Benchmark for Nd3B2N4 (Immm)

Density
- calculated, PBEsol: 7.18 g/cm³
- calculated, r2SCAN: 7.01 g/cm³
- calculated, PBE: 6.95 g/cm³
- experiment: 7.15 g/cm³ (orthorhombic, single crystal, calculated from X-ray cell)
- experiment: 7.13 g/cm³ (orthorhombic, calculated from X-ray cell)